## gaseous PtHMe(cod)⁻, doublet, anion of: (1,5-cyclooctadiene)hydrido(methyl)platinum
ωB97X-D3(BJ) results
remark: the ion is at best metastable
r(Pt-H) (center to ligand): 1.619 angstrom
minimum center–ligand bond length r(Pt–C): 2.101 angstrom
longest centre–ligand distance r_max(Pt–C): 2.197 angstrom
θ(C–Pt–H): 86 deg
C-Pt-cod angle: 137 degrees
H-Pt-cod angle: 137 degrees